First-principles data

Al at the In position (Al<sub>In</sub>) (site 4 of 4) in ordered Sc<sub>0.2</sub>In<sub>0.8</sub>N in Cm (on 1 of 12 sublattice sites) was studied in r2SCAN meta-GGA, where its substitutional energy equals -2.7 eV. Sc at the Hf position (Sc<sub>Hf</sub>) in HfPdSn in P6<sub>3</sub>mc (on 1 of 12 sublattice sites) was studied in r2SCAN meta-GGA, where its substitutional energy equals -0.8 eV. Within r2SCAN+SOC, the (101) surface of Zr3Au2In in P4/mmm (12.0 Å film) is found to have a calculated electronic band gap of 0.0 eV. Within r2SCAN meta-GGA, La<sub>3</sub>PtCu in C2/m is found to have a density of states within about 0.2 eV of the Fermi energy of 0.918 states/eV per atom. An ultrathin sheet of TiSn<sub>3</sub>S<sub>2</sub>Se<sub>6</sub> was studied in AM05, where its IP equals 6.0 eV. Within r2SCAN meta-GGA, Hg at the In position (Hg<sub>In</sub>) in Ti<sub>2</sub>MnIn in P4/mmm (on 1 of 8 sublattice sites) is found to have a density of states within about 0.4 eV of the Fermi energy of 0.540 states/eV per atom. Hf substituting for Zr in Zr2AuGe2 in P4/mbm (1 in 12) was studied in GGA-PBEsol, where its substitutional energy equals 0.4 eV. Within r2SCAN meta-GGA, the (101) surface of Ca3MgAg2 in P4/mmm (10.4 Å film) is found to have a density of states within about 0.2 eV of the Fermi energy of 0.716 states/eV per atom. Al at the Ge position (Al<sub>Ge</sub>) in Cr<sub>4</sub>InGeC<sub>2</sub> in P-6m2 (on 1 of 4 sublattice sites) was studied in PET-OMat-S (machine-learned potential), where its substitutional energy equals -0.2 eV. ordered Ta<sub>0.5</sub>Nb<sub>0.5</sub>As<sub>0.5</sub>P<sub>0.5</sub> in Cm was studied in r2SCAN meta-GGA, where its shortest nearest-neighbor distance equals 2.545 Å. Within vdW-DF3-opt2, the Pt<sub>4</sub>B(0001) surface in R-3m (15.8 Å thick) is found to have a density of states within about 0.2 eV of the Fermi energy of 0.728 states/eV per atom. Within HSE06 hybrid DFT, the (11-20) surface of Mg4PtPdGe2 in P-6m2 (4.4 Å film) (remark: doubtful: it includes the strain energy of another functional's geometry) is found to have a surface energy γ of 1.0 J/m2. A neutral missing Hf atom (v<sub>Hf</sub>) (site 1 of 2) in Hf<sub>3</sub>Ta<sub>2</sub>NbC<sub>6</sub> in P-3m1 (supercell size: 36 atoms) was studied in r2SCAN meta-GGA, where its mean outward displacement of first-shell atoms from the defect site equals 0.078 Å and its maximum displacement of a host atom from its unrelaxed position equals 0.078 Å. Within HSE06 hybrid DFT, the ordered Zr<sub>0.8</sub>Ti<sub>0.2</sub>C(110) surface in I4/mmm (4.6 Å thick) is found to have an E<sub>vac</sub> − E<sub>F</sub> of 3.2 eV. CsCl-type MnPd was studied in HSE03, where its density of states within about 0.4 eV of the Fermi energy equals 0.382 states/eV per atom and its largest local magnetic moment (spin contribution) equals 4.403 μ_B. In the lab, MnPd (P4/mmm) shows an ordered moment of 4.4 μB (for Mn, neutron diffraction). Within BEEF-vdW, Au at the Cu position (Au<sub>Cu</sub>) in Pd<sub>6</sub>CuAs in C2/m (on 1 of 4 sublattice sites) (remark: doubtful: it includes the strain energy of another functional's geometry) is found to have a substitutional energy of 0.8 eV.